Simulation summary

r²SCAN run on BaLa2RuO7 [P21/c, no. 14] finished: cell volume per atom = 14.4 Å^3/atom
r2SCAN+rVV10 run on Rb2TeSe2 [Imm2, no. 44] finished: cell volume per atom = 33.1 Å^3/atom
r2SCAN+rVV10 run on CaTbInBr6 [P-31c, no. 163] finished: cell volume per atom = 35.4 Å^3/atom
r²SCAN run on Li4Pt3Si [R32, no. 155] finished: cell volume per atom = 14.2 Å^3/atom